DFT results

When Hf_C in carbon (Fd-3m, #227) (charge -1, spin 1/2, about D2d symmetry, nucleus: C with 4 C at 1.49 to 1.57 Å, 2.6 Å from the atom with the most spin, mean of 8 alike) is calculated with HSE06 hybrid DFT, the isotropic ¹³C hyperfine coupling a is 60.1 MHz, the axial ¹³C hyperfine coupling b (A∥ = a + 2b) is 0.91 MHz, the net spin on the atom (in its Voronoi cell) is 0.017 electrons, the net s spin on the atom (in its PAW sphere) is 0.007 electrons and the net p spin on the atom (in its PAW sphere) is 0.004 electrons.